DFT results

| formula | symmetry | case | theory | remark | result |
|---|---|---|---|---|---|
| one N atom replacing one O atom in amorphous In-Ga-Zn oxide (In:Ga:Zn atomic ratio 1:3:2) | - | O site with bonds to Ga (1.82, 1.88 Å) and Zn (1.94 Å) before defect formation, ε_F at the CBM, μ = ½E(N2) and ½E(O2) | r²SCAN | a learned potential made the glass; not checked against measurements, and a related check on crystals missed; a single hole may be bound too weakly; one site in one model | formation energy in charge state 0 4.54 eV |
| dried amorphous SiO2 substrate with exposed, strained silicon sites and 1.4 × 10¹⁴ free OH groups per cm² | - | Hf atom (bonded to 3 N and 5 C, and to O of the surface) of intact adsorbed HfCp(NMe2)3, adsorbed at a surface density of 0.69 × 10¹⁴ per cm² | PBEsol ΔSCF on r2SCAN+rVV10 geometries | its lab check passed, but had no case like this; one small patch, and a learned potential made the glass; the surface is metastable, as it has a lower form; partly dissociated, with a bond stretched by over 18%; its calibration, in a metal, may not carry over; less sure for a transition metal in a compound | Hf 4f7/2 binding energy (referenced to the vacuum level of the adsorbate-free surface, calibrated to one measured line) 22.07 eV |
| gaseous BCl2(acac) | - | name: (acetylacetonato)dichloroborane | binary-encounter-Bethe (BEB) theory on Hartree-Fock orbitals with an ωB97M-V threshold | not checked against measurements | total ionisation cross section σ_ion for 10 eV electrons 0.0196 Å²; total ionisation cross section σ_ion for 12 eV electrons 0.518 Å²; total ionisation cross section σ_ion for 15 eV electrons 2.36 Å²; total ionisation cross section σ_ion for 20 eV electrons 6.41 Å²; total ionisation cross section σ_ion for 30 eV electrons 13.0 Å²; total ionisation cross section σ_ion for 50 eV electrons 19.0 Å² |
| aqueous scission of the silicon–oxygen bond in Si(OH)3-OSi(OH)F2 (a molecular model for SiO2) by HF in the presence of H3O⁺ | - | reactants plus 3 explicit H2O, preformed etchant complex conc. 1 M, associative mechanism, alt. to lowest path found | ωB97M-V/SMD//B3LYP-D4 | this method missed its lab check | activation free energy at 25 °C (largest rise from the reactants or any earlier minimum) 60.9 kJ/mol |
| wurtzite GaN | P63mc | interstitial F, charge -1, no free-carrier scattering, averaged over directions | PBEsol (partly with r2SCAN force constants) + T-matrix and Boltzmann transport | the same calculation in r2SCAN missed its lab check on dopants that give free carriers; the defect's scattering is probably a little low | lattice thermal conductivity at 300 K for a defect concentration of 1 × 10¹⁷ cm⁻³ 224 W/m-K; 300 K lattice thermal conductivity at a defect density of 1E18 cm-3 223 W/m-K; lattice thermal conductivity at 300 K for a defect concentration of 1 × 10¹⁹ cm⁻³ 212 W/m-K; κ_L at 300 K with 1 × 10²⁰ defects/cm³ 154 W/m-K; lattice thermal conductivity κ_L (300 K, 1e21 defects/cm³) 64.9 W/m-K |
| TiCl4 on Si-precovered (8.8 nm⁻²), Si-terminated C54-TiSi2(111) | - | surface cell area 1.36 nm² | rev-vdW-DF2 | - | net Bader charge of the adsorbate -0.22 e; adsorption-induced work function change 0.59 eV; upper end of the adsorbate's harmonic vibrational spectrum 439 1/cm |
| isolated slab with 6 metal-atom layers built from bulk non-polar Pbcn HfO2 in the (100) orientation | - | indexed in a 4.9 × 5.7 × 5.2 Å basis, double-sided replacement of oxygen with NH, 1 per side per 30 Å² cell | r2SCAN+rVV10 | not checked against measurements; sensitive to the arrangement of H; the k-mesh can miss a band edge | mean IE of the two faces 6.21 eV; electron affinity E_vac − E_C (avg. of both sides) 2.00 eV; calculated bandgap energy (counting any surface states) 4.21 eV |
| amorphous Al2O3 with 7.2 OH per nm² | - | Mo(CO)6 adsorbed on a full inhibitor layer of ethanol (bound by EtOH + OH* → C2H5O* + H2O; 5.4 per nm²), 1.11 nm² cell | transition-state theory on rev-vdW-DF2//r2SCAN+rVV10 | not checked against measurements; one patch of a glass that a learned potential made; the slab has a lower form; with estimated vibrations | E_a(molecular desorption, 250 °C) in the Arrhenius rate law 0.36 eV; decadic logarithm of the molecular desorption rate constant in s⁻¹ at 150 °C 12.1; decadic logarithm of the molecular desorption rate constant in s⁻¹ at 250 °C 12.9 |
| amorphous oxide with a metal composition of In:Ga:Zn = 1:2:1 | - | O atom (bonded to 1 In and 2 Ga; 2.81 Å from the defect) at interstitial H (charge -1; as a hydroxyl; nearest metals Ga at 2.5 Å, Ga at 2.6 Å, Zn at 2.6 Å, In at 2.8 Å and Ga at 2.8 Å) | LAK on r2SCAN geometries | such values missed their lab check; a learned potential made the glass; it may ionize in a larger cell; metals trap two of the electrons, and in HSE06 such forms are almost never as stable as charge +1 | ¹⁷O quadrupole coupling C_Q (eQV_zz/h) 4.98 MHz |
| GeAsSe | No. 52 | O_i | HSE | - | shortest O–As bond length, q = 0 1.80 angstrom; shortest O–Ge bond length, q = -2 1.82 angstrom |
| SiC | No. 216 | (111)[1-10] shear loading, all other σ_ij = 0 | r²SCAN | - | d(Si–C) of the most stretched bond at shear strain γ = 38.5% 2.002 angstrom; d(Si–C) of the most stretched bond at shear strain γ = 42% 2.022 angstrom |
| otherwise hydrogen-covered germanium (110) surface | - | reaction Si2H5* → SiH* + SiH4(g) (elimination from an adsorbed fragment; the group's SiH3 leaves with one of its own H atoms) at two bonded surface atoms (Ge-Si2H5 and Ge-H), 1.36 nm² surface cell | RPBE//r2SCAN+rVV10 | not checked against measurements | net reaction energy to the desorbed, separated products 1.44 eV; ΔE_r to the adsorbed product state, prior to desorption 1.55 eV; energy required to desorb the gaseous product -0.11 eV |